Computed values

Task: estimate the r²SCAN result for an O atom (bonded to 1 In, 1 Ga and 1 Zn; 3.68 Å from the defect) at an O vacancy holding two H (charge +2; as one H on metal and a hydroxyl; the missing O was bonded to 2 Ga and 1 Zn; nearest metals Ga at 1.9 Å, Ga at 1.9 Å, Zn at 2.6 Å, In at 3.6 Å and Ga at 3.8 Å) in InGaZnO4 in a low-density amorphous state at 5.24 g/cm³ (remark: such values missed their lab check; a learned potential made the glass).
Answer: ¹⁷O quadrupolar coupling constant C_Q 6.49 MHz and electric field gradient asymmetry parameter 0.72